Computed values

When Pt4IrAl3 (space group P3m1) is calculated with DFT (PBE), the DOS within ~0.2 eV of E$_{F}$ is 0.503 states/eV per atom. When CaCu5-type SrCu$_{5}$ (space group P6/mmm) (+1.5% biaxial strain in the (0001) plane) is calculated with DFT (PBE), the DOS within ~0.2 eV of E$_{F}$ is 0.450 states/eV per atom, the strain energy E$_{s}$ is 2.712 meV per atom and the average in-plane stress (tensile positive) is 1.798 GPa.